DFT results

We ran scalar-relativistic LDA on a free pair of neutral beryllium and zinc atoms (lowest-energy state found, with respect to the isolated atoms) (remark: not checked against measurements) and found that its potential energy of interaction with the atoms 1.4 Å apart is 5.579 eV, its potential energy of interaction with the atoms 1.5 Å apart is 3.885 eV, its potential energy of interaction with the atoms 1.6 Å apart is 2.718 eV, its potential energy of interaction with the atoms 1.8 Å apart is 1.052 eV, its potential energy of interaction with the atoms 2 Å apart is 0.213 eV and its potential energy of interaction with the atoms 2.2 Å apart is -0.167 eV.

We ran r2SCAN with semicore states on an O atom (bonded to 3 In and 1 Zn at 2.03 to 2.23 Å) in amorphous In-Zn oxide (In:Zn = 2:1) (defect-free, quenched sample 2) (remark: such values missed their lab check; a learned potential made the glass) and found that its ¹⁷O quadrupole coupling constant (C_Q) is 3.01 MHz.

When a germanium dangling bond with two Si back-bonds and one Ge back-bond near the SiO$_{2}$/Si$_{0.25}$Ge$_{0.75}$(001) interface, Si$_{0.25}$Ge$_{0.75}$ relaxed (0.9 Å into the Si0.25Ge0.75 from interface 1, total charge +1, reaction: Ge-H + H in a bond of the channel → bare Ge + H2) is calculated with HSE06 hybrid DFT (remark: one path at one site in one model; this method missed its lab check), the initial-state energy relative to an isolated neutral dangling bond, gas-phase H$_{2}$ and a hole at the valence-band maximum of Si$_{0.25}$Ge$_{0.75}$ is -0.29 eV, the transition state energy (E$_{TS}$) with respect to the isolated neutral DB, gaseous H$_{2}$ and a hole at the Si$_{0.25}$Ge$_{0.75}$ valence band edge is 0.82 eV and the relative energy of the final state (zero = isolated neutral dangling bond + H$_{2}$ gas + hole at E$_{V}$ of Si$_{0.25}$Ge$_{0.75}$) is 0.38 eV.

We ran HSE06 hybrid DFT on V_N near the Si$_{4}$O$_{5}$N$_{2}$/Si(001) interface (a-Si$_{4}$O$_{5}$N$_{2}$ side, 1.9 Å from interface 2, site with 3 Si nearest neighbors) (remark: one site in one model; the defect moves or rebonds away from this site; a lower state of another sort isn't counted; this method missed its lab check) and found that its effective electron correlation energy, U_eff, of the defect in charge state 0 is -0.37 eV.

We ran LDA on r2SCAN+rVV10 geometries on a free-standing (01-11) film of 6 cation layers cut from hexagonal (P-3m1) La2O3 (indexed on a 3.9 × 3.9 × 6.1 Å cell, 2×1 cell, with 1 × (O replaced by 2 F) on each face per 55 Å² cell) (remark: not checked against measurements) and found that its surface energy per unit area (mean of both faces, relative to the crystal and free HF and H2O at 0 K) is -0.07 J m-2, its energy relative to the bulk hexagonal (P-3m1) phase and free HF and H2O at 0 K is -21.3 meV per cation, its energy of the exchange reaction between the bare film and HF, evolving H$_{2}$O, per O replaced by 2 F (negative if exothermic) is -3.176 eV and its unsigned vacuum potential jump ΔV$_{vac}$ between opposite faces is 0.00 eV.

We ran LAK on r2SCAN geometries on an H atom (of a hydroxyl; nearest O at 0.991 and 1.62 Å; its O has Zn at 1.93 Å (which has 4 O), Ga at 1.99 Å (5 O)) at interstitial H (charge -1; as a hydroxyl; nearest metals Zn at 2.3 Å, Zn at 2.3 Å, Ga at 2.5 Å, Ga at 2.8 Å and In at 3.0 Å) in amorphous In-Ga-Zn oxide (In:Ga:Zn = 1:1:2) (remark: such values missed their lab check, which had only other elements; a learned potential made the glass; metals trap two of the electrons, and in HSE06 such forms are almost never as stable as charge +1) and found that its NQCC C_Q for ²H is 0.205 MHz and its asymmetry parameter η of the electric field gradient tensor is 0.05.

We ran PBE0-D3(BJ)//ωB97X-D3(BJ) on the gas-phase dissociative electron attachment e⁻ + Nb(OH) → Nb + OH⁻ (remark: not checked against measurements) and found that its thermodynamic energy threshold E$_{thr}$ at 0 K is 3.01 eV.

When an O atom (of a hydroxyl; neighbours Zn at 1.98 Å (which has 3 O), Zn at 2.05 Å (5 O), Ga at 2.26 Å (4 O); H at 1.033 Å; 1.03 Å from the defect) at interstitial H (charge -1; as a hydroxyl; nearest metals Zn at 2.3 Å, Zn at 2.4 Å, Ga at 2.6 Å, Ga at 2.6 Å and Ga at 2.9 Å) in a-Ga-Zn-O (cation ratio Ga:Zn = 1:2) is calculated with r2SCAN meta-GGA (remark: such values missed their lab check; a learned potential made the glass; metals trap two of the electrons, and in HSE06 such forms are almost never as stable as charge +1), the ¹⁷O quadrupole coupling constant (C_Q) is 2.96 MHz and the asymmetry parameter η of the electric field gradient tensor is 0.29.

When Mo(CO)6 adsorbed on a full inhibitor layer of butanal (bound by butanal → C4H8O*; 0.9 per nm²) on a-Si$_{3}$N$_{4}$ with 4.3 NH$_{2}$/nm² and 4.3 NH/nm² (in-plane cell area 1.16 nm²) is calculated with transition-state theory on ωB97M-V//r2SCAN+rVV10 (remark: not checked against measurements; one patch of a glass that a learned potential made; the slab has a lower form; with estimated vibrations), the E$_{a}$(molecular desorption, 250 °C) in the Arrhenius rate law is 0.55 eV, the log10 of the molecular desorption rate constant in s⁻¹ at 150 °C is 9.9, the log10 of the molecular desorption rate constant in s⁻¹ at 250 °C is 11.1 and the log10 of the molecular desorption rate constant in s⁻¹ at 350 °C is 12.0.

We ran r2SCAN meta-GGA on Si on N's site in wurtzite GaN in P63mc (in its lowest form at each charge) (remark: not checked against measurements) and found that its P$_{min}$ (q = 0), lowest principal value of the elastic dipole tensor P$_{ij}$ (P > 0 for expansion) is 16.2 eV, its second-largest principal component of the elastic dipole tensor for charge state 0 (positive if the defect expands the lattice) is 22.7 eV and its highest principal component of the elastic dipole tensor, P$_{max}$ (charge state 0, positive for expansion of the host) is 24.7 eV.

We ran r2SCAN meta-GGA on a boron-on-hafnium substitution (B$_{\mathrm{Hf}}$) in tetragonal HfO$_{2}$ (remark: this charge state isn't settled) and found that its d$_{NN}$(B–O) at q = +3 is 1.37 angstrom, its B off-site displacement, q = +3 is 1.25 angstrom, its d$_{NN}$(B–O) at q = +2 is 1.41 angstrom and its B off-site displacement, q = +2 is 1.21 angstrom.

When the gas-phase reaction GeF4(py) → GeF4 + pyridine (py: pyridine) is calculated with CCSD(T)//PBE0-D3(BJ) (remark: not checked against measurements), the bond dissociation enthalpy (BDE) at 298 K is 73.7 kJ mol⁻¹.